Calculated properties

HfZrTiSiO8 (I-4m2) | DFT (PBE) | volume: 11.8 A^3/atom
NbWO4 (No. 65) | PET-OMAD-S (machine-learned potential) | volume: 11.3 A^3/atom
Sc2AlInN4 (No. 8) | DFT (PBE) | hole eff. mass (directional harmonic avg.): 0.524 mₑ
wurtzite GaP, (10-10) surface plane, 16.6 Å thick film | PBE+D3 | EA: 3.88 eV [experiment: GaP (zincblende, F-43m): electron affinity = 3.65 eV (300 K)]